DFT results

With PBEsol, we obtain for Li2SnGeSe2S2 (Fmm2, no. 42) an electron effective mass of 0.27 m_e. With r2SCAN, we obtain for In3GaAl2P4As2 (Cm) an electron effective mass of 0.11 m_e. Calculations on YSc2In3N6 (P-3m1, no. 164) with WC yield an electron effective mass of 0.34 m_e. Calculations on Sr2CAs2BrI (Cm, no. 8) with LDA yield an electron effective mass of 1.93 m_e. With PBEsol+D3, we obtain for MgAs2 (I4122, no. 98) an electron effective mass of 0.12 m_e. Calculations on BiPSe2I2 (Pm, no. 6) with N12 yield an electron effective mass of 0.24 m_e. Calculations on SrAl2HfO6 (R3) with PBEsol yield an electron effective mass of 0.90 m_e. With LDA, we obtain for Ag2ZnSiTe4 (I-4, no. 82) an electron effective mass of 0.07 m_e. With mTASK, we obtain for HgMg3Se3Te (P3m1, no. 156) an electron effective mass of 0.23 m_e. Calculations on MgWO4 (C2/c) with TASK yield an electron effective mass of 2.47 m_e. Calculations on SrCaAuSb (F-43m, no. 216) with TASK (remark: doubtful) yield an electron effective mass of 0.20 m_e. Calculations on In2AlGa3Sb6 (P1) with r2SCAN+D3(BJ) yield an electron effective mass of 0.03 m_e.